{"formula": "HfGeTe4", "sg": "Cmc21, #36", "xc": "r2SCAN+rVV10 and r2SCAN", "stiffness matrix element C44 [GPa]": 19.9, "stiffness matrix element C55 [GPa]": 23.7, "stiffness matrix element C66 [GPa]": 15.3}
{"formula": "ZnNi2WO6", "sg": "R3, #146", "xc": "r2SCAN+U and HSE06", "stiffness matrix element C15 [GPa]": 5.4}
{"formula": "AgB4O6F", "sg": "C2", "xc": "r²SCAN", "stiffness matrix element C46 [GPa]": 1.5}
{"formula": "Zr2Pt2GaBi", "sg": "I-42d", "xc": "r²SCAN", "stiffness matrix element C11 [GPa]": 202, "stiffness matrix element C12 [GPa]": 105, "stiffness matrix element C13 [GPa]": 103, "stiffness matrix element C33 [GPa]": 201, "stiffness matrix element C44 [GPa]": 66.7, "stiffness matrix element C66 [GPa]": 66.6}